First-principles data

With PBEsol on HSE06 geometries, we obtain for a pair made of a Be-on-Si substitution and a Ge-on-Si substitution (BeSi–GeSi) in 4H-SiC (4H host, -1 charge state, spin-1/2 center on two hexagonal Si sites, symmetry close to C1) a N↑ − N↓ summed over all Be atoms of 0.05 electrons, a N↑ − N↓ summed over all C atoms of 0.88 electrons, a N↑ − N↓ summed over all Ge atoms of 0.01 electrons and a N↑ − N↓ summed over all Si atoms of 0.06 electrons.